With transition-state theory on HSE06-D3(BJ)//r2SCAN+rVV10, we obtain for the reaction O-[C4H12NSi]* + Hf(OiPr)4 → O-Hf(OiPr)3* + [C4H12NSi]OiPr (Hf(OiPr)4 = tetraisopropoxohafnium) at a full inhibitor layer of bis(dimethylamino)dimethylsilane (bound by SiMe2(NMe2)2 + H* → SiC4H12N* + C2H7N; 2.1 per nm²) on amorphous SiO2 with 4.1 OH per nm² (1.45 nm² cell, gas at 10 Pa) (remark: not checked against measurements; an unconfirmed saddle; one patch of a glass that a learned potential made; the slab has a lower form; with estimated vibrations) a log10 of the rate constant from the adsorbed state in s⁻¹ at 250 °C of -5.1.